Computed values

At the transition-state theory on rev-vdW-DF2//r2SCAN+rVV10 level, the reaction Ru(PhEt)(Et-chd) → C16H21Ru* + H* (by C-H scission; Ru(PhEt)(Et-chd) = (1-ethyl-1,4-cyclohexadiene)(ethylbenzene)ruthenium) on amorphous MoO3 slab with a surface OH density of 4.1 per nm², modeling the native oxide on molybdenum (1.46 nm² cell, gas at 10 Pa) (remark: this method missed its lab check on sticking probabilities; a lower path may exist; an upper limit; from a constrained structure, not a true saddle; its electronic state is in doubt; one patch of a glass that a learned potential made; with estimated vibrations) shows a lg(k/s⁻¹) for the reaction starting from the adsorbed state, 250 °C of -1.2.
According to transition-state theory on rev-vdW-DF2//r2SCAN+rVV10, the reaction [C4H11O3Si]* + HfCl4 → Cl* + [C4H11O3Si]HfCl3* at a full inhibitor layer of butyltrihydroxysilane (bound by Si(nBu)(OH)3 → SiC4H11O3* + ½ H2; 5.1 per nm²), less one molecule per cell, on clean (0001) facet of Ru (1.57 nm² cell, gas at 10 Pa) (remark: not checked against measurements; a higher saddle may lie on the way; from a constrained structure, not a true saddle; the reference layer relaxed to a lower form; the top may be a constrained point on the way into the layer; with estimated vibrations) has a lg(k/s⁻¹) for the reaction starting from the adsorbed state, 250 °C of 4.2.
According to transition-state theory on optB88-vdW//r2SCAN+rVV10, the reaction MoO2Br2 → MoO2Br* + Br* at a full inhibitor layer of bis(dimethylamino)dimethylsilane (bound by SiMe2(NMe2)2 → SiC4H12N* + C2H6N*; 1.3 per nm²) on clean (110) facet of W (1.48 nm² cell, gas at 10 Pa) (remark: not checked against measurements; a lower path may exist; from a constrained structure, not a true saddle; the inhibitors move aside, over an unknown barrier; the top may be a constrained point on the way into the layer; with estimated vibrations) has a lg(k/s⁻¹) for the reaction starting from the adsorbed state, 400 °C of 9.8.
At the transition-state theory on optB88-vdW//r2SCAN+rVV10 level, the reaction BuSH → SH* + C4H9* (BuSH = butanethiol) on uncovered cubic TaN(100) in a distorted form (1.54 nm² cell, gas at 10 Pa) (remark: r2SCAN+rVV10 missed its lab check on sticking probabilities; a structure isn't fully relaxed; its electronic state is in doubt; the ideal slab's distortion is peculiar to this cell; with estimated vibrations) shows a lg(k/s⁻¹) for the reaction starting from the adsorbed state, 250 °C of 5.4.
At the transition-state theory on rev-vdW-DF2//r2SCAN+rVV10 level, the reaction Ru(EtCp)* + H2 → RuH* + EtCpH on hydroxylated monoclinic ZrO2(-111), with 4.5 bridging OH per nm², carrying the product of O-H* + Ru(EtCp)(dmpd) → O-Ru(EtCp)* + Hdmpd (1.33 nm² cell, gas at 10 Pa) (remark: not checked against measurements; a barrierless path may exist; from a constrained structure, not a true saddle; includes a rearrangement of the surface; with estimated vibrations) shows a lg(k/s⁻¹) for the reaction starting from the adsorbed state, 250 °C of 10.6.
According to transition-state theory on rev-vdW-DF2//r2SCAN+rVV10, the reaction Hf(NMe2)4 → HfC8H24N4(H)* (in which the surface's O-H bond parts, with what it took from the surface in brackets; Hf(NMe2)4 = tetrakis(dimethylamido)hafnium) at a full inhibitor layer of dichlorodimethylsilane (bound by SiMe2Cl2 + H* → SiC2H6Cl* + HCl; 3.3 per nm²) on a-HfO2 (6.7 OH/nm²) (1.19 nm² cell, gas at 10 Pa) (remark: not checked against measurements; one patch of a glass that a learned potential made; with estimated vibrations) has a lg(k/s⁻¹) for the reaction starting from the adsorbed state, 250 °C of 2.3.
According to transition-state theory on ωB97M-V//r2SCAN+rVV10, the reaction O-H* + MoO2Cl2 → O-MoO2Cl* + HCl at a full inhibitor layer of pinacolborane (bound by HBpin + H* → BC6H12O2* + H2; 2.7 per nm²) on a-Al2O3 (7.2 OH/nm²) (1.11 nm² cell, gas at 10 Pa) (remark: not checked against measurements; from a constrained structure, not a true saddle; one patch of a glass that a learned potential made; the slab has a lower form; with estimated vibrations) has a lg(k/s⁻¹) for the reaction starting from the adsorbed state, 400 °C of 4.2.
According to transition-state theory on rev-vdW-DF2//r2SCAN+rVV10, the reaction HfI4 → HfI3* + I* at a full inhibitor layer of acetic acid (bound by AcOH → C2H3O2* + ½ H2; 6.7 per nm²), less one molecule per cell, on bare Cu(111) (1.48 nm² cell, gas at 10 Pa) (remark: not checked against measurements; from a constrained structure, not a true saddle; the inhibitors move aside, over an unknown barrier; the top may be a constrained point on the way into the layer; with estimated vibrations) has a lg(k/s⁻¹) for the reaction starting from the adsorbed state, 250 °C of 5.3, a log kb (base 10, backward reaction, s⁻¹) at 250 °C of -12.0 and a decadic logarithm of the reaction probability per incident molecule at 250 °C of -8.0.